Within HSE06 on r2SCAN geometries, an O atom (bonded to 1 Ga and 2 Zn; 2.91 Å from the defect) at interstitial H (charge +1; as a hydroxyl; nearest metals Ga at 2.5 Å, Ga at 2.6 Å, In at 2.6 Å, Ga at 2.9 Å and Zn at 3.1 Å) in glassy InGaZnO4 (remark: such values missed their lab check; a learned potential made the glass) is found to have a ¹⁷O quadrupolar coupling constant C_Q of 5.16 MHz.